Compound, Space group, Case, Theory, Result
ZrTiGe2, P2/m, -, HSE06, lowest optical phonon frequency at Γ (imaginary shown as negative) 99.25 cm^-1
ErZrTi2P2, I4mm, -, PET-OMat-S (machine-learned potential), lowest optical phonon frequency at Γ (imaginary shown as negative) 122.1 cm^-1
AlSbO4, "P3_121, trigonal", on the lattice of AlAsO4, r²SCAN, lowest optical phonon frequency at Γ (imaginary shown as negative) 13.88 cm^-1; direction-averaged optical dielectric constant 3.021; zero-frequency electronic refractive index (directional average) 1.738; optical anisotropy Δn (ne − no) 0.010
ZnPbSSe, "P-6m2, hexagonal", -, LDA, lowest optical phonon frequency at Γ (imaginary shown as negative) -44.66 cm^-1